Calculated properties

| Formula | Space group | Functional | Remark | Result |
|---|---|---|---|---|
| MgCr₅S₈ | No. 119 | r²SCAN | without LO-TO splitting | ω_max(Γ) 396 cm⁻¹ |
| Ba₂ZnSbN | No. 11 | r2SCAN + SOC | The undoped crystal's own electrons and holes change the coefficient by 10 μV/K or more up to 10¹⁸ per cm³ at 600 K and up to 10¹⁹ at 900 K, and the second set's often at heavier doping and lower temperature too. Those values hang on the gap, and on giving electrons and holes the same relaxation time. r2SCAN usually makes a gap too narrow. HSE06 gives these bands a gap of 0.96 eV | zero-doping Seebeck coefficient at 300 K in the third most conductive principal direction -123 μV K⁻¹; zero-doping Seebeck coefficient at 600 K in the third most conductive principal direction -182 μV K⁻¹; zero-doping Seebeck coefficient at 900 K in the third most conductive principal direction -186 μV K⁻¹ |